DFT results

| compound | space group | case | functional | result |
|---|---|---|---|---|
| YNi2B2C | I4/mmm | -1% biaxial strain in the (001) plane | PET-OMat-S (machine-learned potential) | strain-induced change in total energy 1.961 meV/atom; mean in-plane normal stress in the tension-positive convention -2.880 GPa |
| Mg3ZnO4 | Pm-3m | -1.6% biaxial strain in the (001) plane | DFT (LDA) | strain-induced change in total energy 5.101 meV/atom; mean in-plane normal stress in the tension-positive convention -5.837 GPa |
| Nb2O5 | P21/m | -1.2% uniaxial strain along [100] | PET-OMAD-S+D3(BJ) (machine-learned potential) | strain-induced change in total energy 0.762 meV/atom; uniaxial stress (tension positive) -1.879 GPa |
| 3R-WS2 | R3m | -4.5% biaxial strain in the (0001) plane | PET-OMAD-S+D3(BJ) (machine-learned potential) | strain-induced change in total energy 76.01 meV/atom; mean in-plane normal stress in the tension-positive convention -17.52 GPa |
| 27R-silicon carbide | - | +3% biaxial strain in the (0001) plane, other dimensions held | Tersoff (force field) | strain-induced change in total energy 32.25 meV/atom; mean in-plane normal stress in the tension-positive convention 16.46 GPa |
| wurtzite indium phosphide | No. 186 | +2% biaxial strain in the (0001) plane | Vashishta (force field) | strain-induced change in total energy 7.051 meV/atom; mean in-plane normal stress in the tension-positive convention 2.109 GPa |
| ordered Ge0.25Si0.75O2 | No. 71 | +1.5% biaxial strain in the (001) plane, other dimensions held | DFT-PBE | strain-induced change in total energy 8.695 meV/atom; mean in-plane normal stress in the tension-positive convention 10.38 GPa |
| hexagonal iron selenide | - | +0.75% biaxial strain in the (0001) plane | PET-OMat-S (machine-learned potential) | strain-induced change in total energy 0.942 meV/atom; mean in-plane normal stress in the tension-positive convention 1.229 GPa |